Computed values

With GLLB-SC, we obtain for PbZrO2Se (P4/mmm) (at 7.5 GPa) an electron band mass of 0.15 m_0. With LDA, we obtain for wurtzite cadmium(II) sulfide (+2.4% biaxial strain in (11-20), no Poisson relaxation) an electron band mass of 0.10 m_0. Experimentally, unstrained CdS (P63mc) has an electron mass of 0.2 m_e (0 K).